DFT results

- hexagonal Ba₄SrGaAl₅ (space group P-6m2), neutral vacancy on the Ba sublattice (14-fold site), 33-atom cell, chemical potentials of the pure elements: r2SCAN formation energy 1.6 eV
- orthorhombic Al₆As₅Sb (space group C222), neutral antisite Sb on the Al sublattice (next to 4 As), 24-atom cell, chemical potentials of the pure elements: SCAN+rVV10 formation energy 2.8 eV
- tetragonal HfTiNi₂Cu₂Ga₂ (space group P-4m2), neutral vacancy on the Ti sublattice, 32-atom cell, chemical potentials of the pure elements: r2SCAN+SOC (remark: doubtful: it includes the strain energy of another functional's geometry) formation energy 0.3 eV
- Sr₂MnSi₂O₇ melilite, neutral Cu in an interstitial position, 48-atom cell, chemical potentials of the pure elements: r2SCAN+rVV10 (remark: doubtful: it includes the strain energy of another functional's geometry) formation energy 3.1 eV
- monoclinic Sn₂Ge₂STe₃ (space group Pm), neutral antisite S on the Te sublattice (next to 2 Ge and 1 Sn), 32-atom cell, chemical potentials of the pure elements: LDA (remark: doubtful: it includes the strain energy of another functional's geometry) formation energy -0.3 eV
- orthorhombic YFe₆Ga₆ (space group Immm), neutral antisite Fe on the Ga sublattice (site 2 of 3), 26-atom cell, chemical potentials of the pure elements: r2SCAN formation energy 0.9 eV
- Sc4Hf3ZrN8 (space group R-3m), neutral Hf vacancy, 32-atom cell, from the pure elements: PBEsol formation energy 4.7 eV
- triclinic Y₅TeSe₅ (space group P-1), neutral vacancy on the Y sublattice (site 2 of 3), 33-atom cell, chemical potentials of the pure elements: PBEsol formation energy 2.0 eV
- Ga2TeS, neutral S-on-Te antisite in a sheet, 32-atom cell, from the pure elements: r2SCAN+D3(BJ)-ATM formation energy -0.9 eV
- orthorhombic ScPtZn (space group Cmcm), neutral antisite Pt on the Sc sublattice, 36-atom cell, chemical potentials of the pure elements: HSE06 (remark: doubtful: it includes the strain energy of another functional's geometry) formation energy 2.0 eV
- rhombohedral Co₄NiCu₃ (space group R-3m), neutral vacancy on the Co sublattice (next to 6 Co and 6 Cu), 32-atom cell, chemical potentials of the pure elements: r2SCAN formation energy 1.3 eV
- Sn2Si5CGe6 (space group P1), neutral Si-on-Sn antisite (site 2 of 2), 28-atom cell, from the pure elements: HSE06 (remark: doubtful: it includes the strain energy of another functional's geometry) formation energy -0.5 eV
- rhombohedral Sc₄Ag₂ZnAl (space group R-3m), neutral antisite Ag on the Sc sublattice (14-fold site), 32-atom cell, chemical potentials of the pure elements: HSE06 (remark: doubtful: it includes the strain energy of another functional's geometry) formation energy 0.8 eV
- rhombohedral NaMoCl₆ (space group R-3), neutral antisite Na on the Mo sublattice, 32-atom cell, chemical potentials of the pure elements: PET-OMat-S (machine-learned potential) formation energy 3.7 eV
- trigonal W₃VS₇Te (space group P3m1), neutral vacancy on the S sublattice (site 4 of 7), 36-atom cell, chemical potentials of the pure elements: rVV10 formation energy 3.4 eV
- tetragonal LaGa₆Al (space group P4/mmm), neutral vacancy on the Al sublattice, 32-atom cell, chemical potentials of the pure elements: HSE06 (remark: doubtful: it includes the strain energy of another functional's geometry) formation energy -0.1 eV
- tetragonal Sr₂AuZn₄Al₃ (space group P-4m2), neutral vacancy on the Sr sublattice, 40-atom cell, chemical potentials of the pure elements: HSE06 (remark: doubtful: it includes the strain energy of another functional's geometry) formation energy 2.8 eV
- tetragonal Ag₉Al₂Sn (space group P4/mmm), neutral vacancy on the Ag sublattice (site 3 of 4), 24-atom cell, chemical potentials of the pure elements: r2SCAN+SOC (remark: doubtful: it includes the strain energy of another functional's geometry) formation energy 0.8 eV
- triclinic Ba₃Pt₄Zn₇ (space group P-1), neutral antisite Zn on the Pt sublattice (7-fold site), 28-atom cell, chemical potentials of the pure elements: LDA (remark: doubtful: it includes the strain energy of another functional's geometry) formation energy 1.8 eV
- monoclinic Sn₃Ge₈Si (space group Cm), neutral vacancy on the Ge sublattice (site 8 of 8), 36-atom cell, chemical potentials of the pure elements: PET-OMat-S (machine-learned potential) formation energy 1.4 eV
- orthorhombic CaMo₂O₄ (space group Cmcm), neutral vacancy on the Ca sublattice, 42-atom cell, chemical potentials of the pure elements: AM05 (remark: doubtful: it includes the strain energy of another functional's geometry) formation energy 2.8 eV
- cubic FeAl₂ (space group Fd-3m), neutral vacancy on the Fe sublattice, 24-atom supercell, Al-rich conditions: LAK (remark: doubtful: it includes the strain energy of another functional's geometry) formation energy -1.3 eV
- trigonal Sr₃NbTi₂O₉ (space group P-3m1), neutral antisite Ti on the Sr sublattice (site 2 of 2), 30-atom cell, chemical potentials of the pure elements: GAM formation energy 3.8 eV
- rhombohedral MgV₂HfO₆ (space group R3), neutral vacancy on the Mg sublattice, 40-atom cell, chemical potentials of the pure elements: PBEsol formation energy 2.8 eV